Computed values

1. ZrS2 (P-3m1), -1.5% biaxial strain in the (0001) plane: PET-OMat-S+D3(BJ) (machine-learned potential) total energy per atom referenced to zero strain 4.486 meV per atom, mean in-plane stress σ<sub>∥</sub> (positive = tensile) -2.306 GPa